HSE06+D3(BJ) gives As replacing Se (As_Se) (site 3 of 3) in ordered InSe0.75S0.25 (P63mc, no. 186) (1 out of 18) (remark: doubtful) a net spin magnetic moment per cell of 1 Bohr magnetons.

r²SCAN gives strontium zirconium tantalum oxide (Sr2ZrTaO6) (Fm-3m, no. 225) a density of states within about 0.4 eV of the Fermi energy of 0.189 states/eV per atom, a VRH shear modulus G of 86.18 GPa, a Young's modulus (Voigt–Reuss–Hill average) of 223.2 GPa, an elastic stiffness constant C11 of 369.9 GPa, an elastic stiffness constant C12 of 86.69 GPa and an elastic stiffness constant C44 of 61.08 GPa.